Computed values

enargite-type Cu3PSe4, +1% biaxial strain in (100), no Poisson relaxation
functional: r2SCAN meta-GGA
strain energy per atom: 1.891 meV per atom
mean in-plane normal stress in the tension-positive convention: 1.637 GPa

CsYHgSe3 (space group Cmcm), +2% biaxial strain in the (001) plane
functional: PET-OMat-S (machine-learned potential)
strain energy per atom: 3.705 meV per atom
mean in-plane normal stress in the tension-positive convention: 0.875 GPa

ordered Mg0.5Zn0.5O (space group P3m1), ε_biax = -3.6% in the (0001) plane
functional: rigid-ion Morse (force field)
strain energy per atom: 23.73 meV per atom
mean in-plane normal stress in the tension-positive convention: -9.195 GPa

MgMnSeTe (space group Pm), +2% strain along [001], no Poisson relaxation
functional: PET-OMat-S (machine-learned potential)
strain energy per atom: 2.612 meV per atom
uniaxial stress (+ tensile, − compressive): 1.795 GPa

Ta2W2Mo (space group I4mm), +3% biaxial strain in (001), no Poisson relaxation
functional: EAM (force field)
strain energy per atom: 47.49 meV per atom
mean in-plane normal stress in the tension-positive convention: 14.27 GPa

ordered Sc0.5In0.5N (space group C2/m), ε_biax = +1.5% in the (001) plane
functional: r2SCAN meta-GGA
strain energy per atom: 5.151 meV per atom
mean in-plane normal stress in the tension-positive convention: 4.755 GPa

ordered Mg0.2Zn0.8O (space group I-4), ε_biax = -1% in the (001) plane
functional: MACE-MPA-0 (machine-learned potential)
strain energy per atom: 0.847 meV per atom
mean in-plane normal stress in the tension-positive convention: -1.096 GPa

CdZn2S3 (space group R3), ε_biax = +1% in the (0001) plane
functional: Stillinger-Weber (force field)
strain energy per atom: 2.055 meV per atom
mean in-plane normal stress in the tension-positive convention: 1.528 GPa

Si2GeN4 (space group P1), +1% [010] uniaxial strain
functional: r2SCAN meta-GGA
strain energy per atom: 1.075 meV per atom
uniaxial stress (+ tensile, − compressive): 3.128 GPa

cubic diamond (C), +1.5% biaxial strain in (111), no Poisson relaxation
functional: non-SCC DFTB (tight binding)
strain energy per atom: 10.42 meV per atom
mean in-plane normal stress in the tension-positive convention: 18.81 GPa

ordered Si0.5Ge0.5 (space group P-6m2), ε_biax = +1.6% in the (10-10) plane
functional: DFT-LDA
strain energy per atom: 6.272 meV per atom
mean in-plane normal stress in the tension-positive convention: 2.949 GPa

Fe3Pt4Ni5 (space group Pmmm), +1.2% [001] uniaxial strain
functional: MACE-MPA-0 (machine-learned potential)
strain energy per atom: 1.045 meV per atom
uniaxial stress (+ tensile, − compressive): 2.163 GPa

anatase TiO2, -0.75% [001] uniaxial strain
functional: Buckingham (force field)
strain energy per atom: 0.333 meV per atom
uniaxial stress (+ tensile, − compressive): -1.266 GPa

ordered Cd0.8Hg0.2Te (space group Imm2), +0.5% [100] uniaxial strain
functional: Stillinger-Weber (force field)
strain energy per atom: 0.134 meV per atom
uniaxial stress (+ tensile, − compressive): 0.257 GPa

K2NaAlF6 (space group Fm-3m), +2% biaxial strain in the (110) plane
functional: revPBE+D3(BJ)
strain energy per atom: 3.095 meV per atom
mean in-plane normal stress in the tension-positive convention: 1.705 GPa

ordered WS1.25Se0.75 (space group Pm), +3% biaxial strain in (001), no Poisson relaxation
functional: PET-OMat-S+D3(BJ) (machine-learned potential)
strain energy per atom: 25.41 meV per atom
mean in-plane normal stress in the tension-positive convention: 6.934 GPa

NbW3Se6Te2 (space group Pm), +1.6% [010] uniaxial strain
functional: PBE+D3(BJ)
strain energy per atom: 2.553 meV per atom
uniaxial stress (+ tensile, − compressive): 2.437 GPa

Fe2Co (space group Fmmm), -0.75% biaxial strain in the (010) plane
functional: MEAM (force field)
strain energy per atom: 1.652 meV per atom
mean in-plane normal stress in the tension-positive convention: -3.120 GPa

Y2TaAsO8 (space group Cm), -3% biaxial strain in the (100) plane, other dimensions held
functional: DFT (PBE)
strain energy per atom: 30.64 meV per atom
mean in-plane normal stress in the tension-positive convention: -14.08 GPa

hexagonal CdTe, +0.75% shear, axes [0001] and [1-100]
functional: DFT (PBE)
strain energy per atom: 0.071 meV per atom
shearing stress: 0.085 GPa

ordered GaP0.5Sb0.5 (space group P-4m2), +3% biaxial strain in (001), no Poisson relaxation
functional: DFT (PBEsol)
strain energy per atom: 18.50 meV per atom
mean in-plane normal stress in the tension-positive convention: 3.810 GPa

Ga3AlAsSb3 (space group R3m), +3% biaxial strain in the (0001) plane
functional: DFT (PBEsol)
strain energy per atom: 17.52 meV per atom
mean in-plane normal stress in the tension-positive convention: 3.349 GPa

ZrGe2SiO8 (space group Cmmm), +1.6% biaxial strain in the (001) plane, other dimensions held
functional: rigid-ion Morse (force field)
strain energy per atom: 9.217 meV per atom
mean in-plane normal stress in the tension-positive convention: 8.798 GPa

ordered MoSe0.5S1.5, atomically thin sheet, +0.8% in-plane biaxial strain
functional: CHGNet 0.3.0 (machine-learned potential)
strain energy per atom: 1.894 meV per atom
mean normal membrane stress (tension positive): 1.185 N/m

Au2PbS3 (space group Cc), +1% strain along [010], no Poisson relaxation
functional: PET-OMat-S (machine-learned potential)
remark: doubtful
strain energy per atom: 0.112 meV per atom
uniaxial stress (+ tensile, − compressive): 0.116 GPa

RuFeTe4 (space group P2/m), -1% uniaxial strain along [010]
functional: DFT (PBEsol)
strain energy per atom: 1.147 meV per atom
uniaxial stress (+ tensile, − compressive): -1.679 GPa

alpha2-Ti3Al, +3.6% shear, axes [0001] and [1-100]
functional: r2SCAN+rVV10
strain energy per atom: 4.498 meV per atom
shearing stress: 2.450 GPa

KGe3P3 (space group Pmc2_1), ε_biax = +1.2% in the (001) plane
functional: DFT-LDA
strain energy per atom: 1.496 meV per atom
mean in-plane normal stress in the tension-positive convention: 0.886 GPa

NbMo5 (space group Cmmm), ε_biax = -1% in the (001) plane
functional: PET-MAD-S 1.6 (machine-learned potential)
strain energy per atom: 3.396 meV per atom
mean in-plane normal stress in the tension-positive convention: -3.392 GPa

SiSbAsO7 (space group P63), +2.4% biaxial strain in the (11-20) plane, other dimensions held
functional: PET-MAD-S 1.6 (machine-learned potential)
strain energy per atom: 8.894 meV per atom
mean in-plane normal stress in the tension-positive convention: 4.205 GPa

RuNiGe2 (space group P4/mmm), +3.6% shear, axes [110] and [001]
functional: PET-OMat-S (machine-learned potential)
strain energy per atom: 1.527 meV per atom
shearing stress: 0.993 GPa

Cu2InAlSe4 (space group I-4), -1.5% [100] uniaxial strain
functional: PET-OMat-S (machine-learned potential)
strain energy per atom: 0.638 meV per atom
uniaxial stress (+ tensile, − compressive): -0.573 GPa